Computed values

rev-vdW-DF2 gives WSSe bilayer, AbA AbA stacked, layers S-W-Se (lower) and Se-W-S (upper) counted from the bottom (biaxial strain of -4%, stacking sequence read from the bottom up, capital letters denote anions) (remark: not checked against measurements; sensitive to the choice of valence shells) a relative energy with respect to AbA BcB stacking of 56.54 meV per unit cell and a vertical distance between the nearest atomic planes of adjacent layers of 3.790 Å. LDA predicts that a bilayer of MoSSe (Se-Mo-S from the bottom) on MoSSe (S-Mo-Se from the bottom) in AbA AbA stacking (at -2% biaxial strain, sites lettered from the bottom, anions in capitals) (remark: not checked against measurements) has a relative energy with respect to AbA BcB stacking of 58.45 meV per unit cell and a vertical distance between the nearest atomic planes of adjacent layers of 3.826 Å.